Computed values

half-Heusler PtYbSb (110), 11.5 Å thin film / r²SCAN (remark: doubtful) / specific surface energy 1.00 J m⁻²
Zn2Cd3MgS6, (10-10) film, ~12 Å thick ({11-20} of the parent hexagonal lattice), outermost S replaced by O / r²SCAN / EA 3.76 eV
orthorhombic Al2GaNiRh2Ti3 (Amm2, No. 38), Nb_Ti defect (site 1 of 2), 11.1% Nb doping / r²SCAN / a-axis length 3.008 Å / lattice parameter b 12.30 Å / unit cell dimension c 7.107 Å / ⟨dNN⟩ (dopant site, 13-fold coordination) 2.826 Å / volume change per atom 0.318 %
wurtzite ZnS (P63mc), neutral Cu interstitial, 36-atom cell / r²SCAN / maximum change in position of a host atom 0.096 Å